Crystal; Symmetry; Case; Theory; Calculated band gap [eV]
Mo3Mn2Ba3Cs2O20; I-4; -; r2SCAN; 1.51
In3Pt3Ge4; Im-3m; -; r2SCAN; 0.00
La2MgGeO6; R-3; -; HSE06; 6.11
PdSr4O5; I4/m; ISPIN = 1; r2SCAN; 0.00
TaSnGaO6; P42nm; -; r2SCAN0; 5.16
AlCdBaF7; P2/c; -; HSE06; 7.22
Li10Lu10O19; Imm2; -; r2SCAN; 1.27
ZnMgAs2; Pca21; -; HSE06; 1.04
Sn3Bi2Se6; R-3m; -; HSE06 with spin-orbit coupling; 0.06
Zn4As2Se; I-42d; -; HSE06; 1.82
Mg6YLi; P-43m; -; r2SCAN; 0.00
W6ThLa3O24; P1; -; HSE06; 2.20